DFT results

aq. HO₂⁻ oxidation of SiH(SiH₃)F-SiH₃ (Si-Si bond, Si cluster model), extra explicit H2O: 3, etchant: 1 mol/L, path: alternative to lowest found, mechanism: multistep oxidation by r²SCAN-D4/SMD//B3LYP-D4 (remark: this method missed its lab check; rough, as a constrained structure stands in for a saddle) → maximum Gibbs energy rise from the reactants or any minimum to a later transition state at 25 °C 31.2 kJ mol⁻¹
HF₂⁻-induced Ge–Ge cleavage of Ge(GeH₃)(OH)₂-GeH₃ in water (cluster model for Ge), associative attack at 1 molar etchant, with 3 more water molecules included explicitly by PBE0-D3(BJ)/SMD//B3LYP-D4 (remark: this method missed its lab check; ωB97M-V's barriers for Ge and SiGe are far above those from measured etch rates) → maximum Gibbs energy rise from the reactants or any minimum to a later transition state at 25 °C 112.3 kJ mol⁻¹, log10 of the per-bond transition state theory rate in s⁻¹ at 25 °C in 1 M etchant -6.9
the aqueous cleavage of the Ti-N bond of TiF3-NH2 (a cluster model of the oxidised surface of a nitride of Ti) by HCl, 3 further explicit waters, etchant at 1 mol/L, its parts already together, a path on which the metal first binds the new group by PBE0-D3(BJ)/SMD//B3LYP-D4 (remark: this method missed its lab check; the metal has fewer neighbors than in many solids, so may react far more easily than its film; the metal may hold too few waters; ωB97M-V's barriers on metals are below measured ones) → maximum Gibbs energy rise from the reactants or any minimum to a later transition state at 25 °C 61.4 kJ mol⁻¹, log10 of the Eyring rate constant per bond (s⁻¹) at 25 °C and 1 M preassociated etchant 2.0
the aqueous cleavage of the Si-O bond of Si(OH)-O at a corner of the cube Si8O12, whose other corners bear H (a cluster model of SiO2) by acid hydrolysis with H3O⁺, 3 further explicit waters, etchant at 1 mol/L, associative path by ωB97M-V/SMD//B3LYP-D4 (remark: this method missed its lab check; probably too high, as the hydronium must stay beside the bond) → maximum Gibbs energy rise from the reactants or any minimum to a later transition state at 25 °C 98.2 kJ mol⁻¹, log10 of the per-bond transition state theory rate in s⁻¹ at 25 °C in 1 M etchant -4.4, log10 k_Eyring (second order, per bond, k in L mol⁻¹ s⁻¹, dilute limit, 25 °C) -4.4
H₃PO₄-mediated aqueous cleavage of the Hf-O bond, doped/mixed HfO₂ cluster model Hf(OH)₃-OZr(OH)₃, plus 3 explicit H2O, etchant conc. 1 M, route beginning with attachment of the incoming group to the metal by ωB97M-V/C-PCM//B3LYP-D4 (remark: this method missed its lab check; the metal has fewer neighbors than in many solids, so may react far more easily than its film; the metal may hold too few waters; ωB97M-V's barriers on metals are below measured ones; forms with a further bridge, which can be much lower, were left out) → free energy of activation ΔG_act (25 °C, max. rise from reactants or any prior minimum, even off-path) 75.7 kJ mol⁻¹, log10 of the per-bond transition state theory rate in s⁻¹ at 25 °C in 1 M etchant -0.5
aqueous TaO(OH)₂-OTaO(OH)₂ + HF reaction (Ta–O cleavage, Ta₂O₅ cluster model), pathway other than the lowest located, new ligand first coordinates at the metal center, 2 additional waters treated explicitly, 1 molar etchant by ωB97M-V/C-PCM//B3LYP-D4 (remark: this method missed its lab check; the metal has fewer neighbors than in many solids, so may react far more easily than its film; the metal may hold too few waters; ωB97M-V's barriers on metals are below measured ones; forms with a further bridge, which can be much lower, were left out) → maximum Gibbs energy rise from the reactants or any minimum to a later transition state at 25 °C 90.8 kJ mol⁻¹
Si-Br bond cleavage in Si(SiH₃)₃-Br (cluster model of halogen-etched Si) by aqueous HF₂⁻, associative attack at 1 molar etchant, with 3 more water molecules included explicitly by ωB97M-V/C-PCM//B3LYP-D4 (remark: this method missed its lab check; rough, as its top isn't a saddle) → maximum Gibbs energy rise from the reactants or any minimum to a later transition state at 25 °C 21.1 kJ mol⁻¹, log10 of the per-bond transition state theory rate in s⁻¹ at 25 °C in 1 M etchant 9.1
reaction of the OH⁻ anion with Si(OH)₃–Ge(GeH₃)₃ (model compound for SiGe) that cleaves the Si–Ge linkage in water, associative attack at 1 molar etchant, with 3 more water molecules included explicitly by ωB97M-V/SMD//B3LYP-D4 (remark: this method missed its lab check; ωB97M-V's barriers for Ge and SiGe are far above those from measured etch rates) → maximum Gibbs energy rise from the reactants or any minimum to a later transition state at 25 °C 52.4 kJ mol⁻¹, log10 of the per-bond transition state theory rate in s⁻¹ at 25 °C in 1 M etchant 3.6, log10 k_Eyring (second order, per bond, k in L mol⁻¹ s⁻¹, dilute limit, 25 °C) 6.7
neutral aqueous hydrolysis of GeH₂(SiH₃)–SiH₃ (a cluster mimicking SiGe) at the Ge–Si bond, neat H₂O, direct path not via an adduct, 2 added explicit H₂O by PBE0-D3(BJ)/SMD//B3LYP-D4 (remark: this method missed its lab check; ωB97M-V's barriers for Ge and SiGe are far above those from measured etch rates) → maximum Gibbs energy rise from the reactants or any minimum to a later transition state at 25 °C 201.6 kJ mol⁻¹, log10(k_Eyring/s⁻¹) per bond at 25 °C in pure water -22.5
Hf–O bond rupture upon OH⁻ attack on the Hf-silicate model compound Hf(OSiH₃)₂(OH)-OSiH₃ in aqueous media, 3 extra explicit H2O, [etchant] = 1 M, hydrolysis pathway by ωB97M-V/C-PCM//B3LYP-D4 (remark: this method missed its lab check; the metal has fewer neighbors than in many solids, so may react far more easily than its film; the metal may hold too few waters; ωB97M-V's barriers on metals are below measured ones; forms with a further bridge, which can be much lower, were left out) → maximum Gibbs energy rise from the reactants or any minimum to a later transition state at 25 °C 71.1 kJ mol⁻¹, log10 of the per-bond transition state theory rate in s⁻¹ at 25 °C in 1 M etchant 0.3
the aqueous cleavage of the Hf-O bond of Hf(OH)2F-OHf(OH)3 (a cluster model of HfO2) by H2O2 (keeping its O-O bond), 3 further explicit waters, etchant at 1 mol/L, an alternative to the lowest path found, a path on which the metal first binds the new group by ωB97M-V/SMD//B3LYP-D4 (remark: this method missed its lab check; the metal has fewer neighbors than in many solids, so may react far more easily than its film; the metal may hold too few waters; ωB97M-V's barriers on metals are below measured ones; forms with a further bridge, which can be much lower, were left out) → maximum Gibbs energy rise from the reactants or any minimum to a later transition state at 25 °C 72.7 kJ mol⁻¹
Sc–O scission reaction between HCl and a water-solvated scandium silicate cluster (Sc(OH)₂(H₂O)-OSi(OH)₃), pathway via initial coordination of the entering group to the metal, an alternative to the lowest one located, 3 additional explicit waters, preassembled etchant at 1 mol/L by PBE0-D3(BJ)/SMD//B3LYP-D4 (remark: this method missed its lab check; the metal has fewer neighbors than in many solids, so may react far more easily than its film; the metal may hold too few waters; ωB97M-V's barriers on metals are below measured ones; forms with a further bridge, which can be much lower, were left out) → maximum Gibbs energy rise from the reactants or any minimum to a later transition state at 25 °C 62.5 kJ mol⁻¹
cleavage of the Si–Si bond in the Si cluster model Si(SiH₃)₂F-SiH₃ by aqueous NH₂O⁻, 3 extra explicit H2O, [etchant] = 1 M, associative alternative to the lowest pathway found by ωB97M-V/SMD//B3LYP-D4 (remark: this method missed its lab check; rough, as a constrained structure stands in for a saddle) → maximum Gibbs energy rise from the reactants or any minimum to a later transition state at 25 °C 76.9 kJ mol⁻¹
rupture of the Si–N linkage of the SiF₂-NH moiety in a ring-shaped silicon nitride model cluster, SiF₂NH(SiH₂NH), by H₃PO₄ in water, associative attack at 1 molar etchant, with 3 more water molecules included explicitly by PBE0-D3(BJ)/SMD//B3LYP-D4 (remark: this method missed its lab check; ωB97M-V's Si-N barriers are far below those from measured etch rates) → maximum Gibbs energy rise from the reactants or any minimum to a later transition state at 25 °C 40.3 kJ mol⁻¹, log10 of the per-bond transition state theory rate in s⁻¹ at 25 °C in 1 M etchant 5.7
wet chemical oxidation of the Si-Ge bond in SiGe (cluster model SiH₂(GeH₃)-GeH₃) by aqueous Br₂, 3 additional explicit water molecules, 1 M etchant, single-step oxidation by PBE0-D3(BJ)/SMD//B3LYP-D4 (remark: this method missed its lab check; ωB97M-V's barriers for Ge and SiGe are far above those from measured etch rates) → maximum Gibbs energy rise from the reactants or any minimum to a later transition state at 25 °C 72.7 kJ mol⁻¹, log10 of the per-bond transition state theory rate in s⁻¹ at 25 °C in 1 M etchant 0.1
aqueous oxidation of the Si-Si bond of Si(NH2)3-SiH3 (a cluster model of silicon-rich nitride) by HO2⁻, 3 more waters included explicitly, 1 mol dm⁻³ etchant, oxidation proceeds stepwise by ωB97M-V/SMD//B3LYP-D4 (remark: this method missed its lab check) → maximum Gibbs energy rise from the reactants or any minimum to a later transition state at 25 °C 37.4 kJ mol⁻¹, log10 of the per-bond transition state theory rate in s⁻¹ at 25 °C in 1 M etchant 6.2, log10 k_Eyring (second order, per bond, k in L mol⁻¹ s⁻¹, dilute limit, 25 °C) 6.2
aqueous reaction Si(NHSiH₃)(NH₂)₂-NH₂ + H₂F₃⁻ (Si–N scission, SiN_x cluster model), associative attack at 1 molar etchant, with 3 more water molecules included explicitly by ωB97M-V/C-PCM//B3LYP-D4 (remark: this method missed its lab check; ωB97M-V's Si-N barriers are far below those from measured etch rates) → maximum Gibbs energy rise from the reactants or any minimum to a later transition state at 25 °C 34.9 kJ mol⁻¹, log10 of the per-bond transition state theory rate in s⁻¹ at 25 °C in 1 M etchant 6.7
aqueous cleavage of the In-O bond of In(OH)2(H2O)-OZn(OH)(H2O)2 (a cluster model of an oxide of In, Ga, Zn or Sn, such as IGZO or ITO) by oxalic acid, plus 3 explicit H2O, etchant conc. 1 M, route beginning with attachment of the incoming group to the metal by PBE0-D3(BJ)/SMD//B3LYP-D4 (remark: this method missed its lab check; the metal has fewer neighbors than in many solids, so may react far more easily than its film; the metal may hold too few waters; ωB97M-V's barriers on metals are below measured ones; forms with a further bridge, which can be much lower, were left out) → maximum Gibbs energy rise from the reactants or any minimum to a later transition state at 25 °C 43.5 kJ mol⁻¹, log10 of the per-bond transition state theory rate in s⁻¹ at 25 °C in 1 M etchant 5.2
the aqueous cleavage of the Ge-O bond of Ge(OH)2F-OSiH3 (a cluster model of SiGe's oxide) by H3PO4, 3 further explicit waters, etchant at 1 mol/L, associative path by r²SCAN-D4/SMD//B3LYP-D4 (remark: this method missed its lab check) → maximum Gibbs energy rise from the reactants or any minimum to a later transition state at 25 °C 56.6 kJ mol⁻¹, log10 of the per-bond transition state theory rate in s⁻¹ at 25 °C in 1 M etchant 2.9
OH⁻-mediated scission of the Si–O bond of the SiGe cluster model SiH₂(GeH₃)-OH in water, associative attack at 1 molar etchant, with 3 more water molecules included explicitly by PBE0-D3(BJ)/SMD//B3LYP-D4 (remark: this method missed its lab check) → maximum Gibbs energy rise from the reactants or any minimum to a later transition state at 25 °C 59.6 kJ mol⁻¹, log10 of the per-bond transition state theory rate in s⁻¹ at 25 °C in 1 M etchant 2.4
aqueous InF₂(H₂O)-NHIn(OH)₂(H₂O) + HCl reaction (In–N cleavage, InN cluster model), 3 additional explicit water molecules, 1 M preassociated etchant, incoming ligand binds to the metal first by r²SCAN-D4/SMD//B3LYP-D4 (remark: this method missed its lab check; the metal has fewer neighbors than in many solids, so may react far more easily than its film; the metal may hold too few waters; ωB97M-V's barriers on metals are below measured ones; forms with a further bridge, which can be much lower, were left out) → maximum Gibbs energy rise from the reactants or any minimum to a later transition state at 25 °C 68.4 kJ mol⁻¹, log10 of the Eyring rate constant per bond (s⁻¹) at 25 °C and 1 M preassociated etchant 0.8
SiGe etching by aqueous HF₂⁻ plus NH₄⁺ (cluster SiH(GeH₃)₂-GeH₃, Si-Ge bond broken), associative mechanism, 3 additional explicit waters, preformed etchant complex at 1 mol/L by ωB97M-V/C-PCM//B3LYP-D4 (remark: this method missed its lab check; ωB97M-V's barriers for Ge and SiGe are far above those from measured etch rates) → maximum Gibbs energy rise from the reactants or any minimum to a later transition state at 25 °C 100.1 kJ mol⁻¹, log10 of the Eyring rate constant per bond (s⁻¹) at 25 °C and 1 M preassociated etchant -4.7
reaction of the NH₂O⁻ anion with GeH(OH)₂–SiH₃ (model compound for SiGe) that cleaves the Ge–Si linkage in water, associative attack at 1 molar etchant, with 3 more water molecules included explicitly by PBE0-D3(BJ)/SMD//B3LYP-D4 (remark: this method missed its lab check; ωB97M-V's barriers for Ge and SiGe are far above those from measured etch rates) → maximum Gibbs energy rise from the reactants or any minimum to a later transition state at 25 °C 91.8 kJ mol⁻¹, log10 of the per-bond transition state theory rate in s⁻¹ at 25 °C in 1 M etchant -3.3
the aqueous cleavage of the Ga-N bond of GaCl2(H2O)-NHGa(OH)2(H2O) (a cluster model of GaN) by OH⁻, 3 further explicit waters, etchant at 1 mol/L, hydrolysis by PBE0-D3(BJ)/SMD//B3LYP-D4 (remark: this method missed its lab check; the metal has fewer neighbors than in many solids, so may react far more easily than its film; the metal may hold too few waters; ωB97M-V's barriers on metals are below measured ones; forms with a further bridge, which can be much lower, were left out) → maximum Gibbs energy rise from the reactants or any minimum to a later transition state at 25 °C 63.5 kJ mol⁻¹, log10 of the per-bond transition state theory rate in s⁻¹ at 25 °C in 1 M etchant 1.7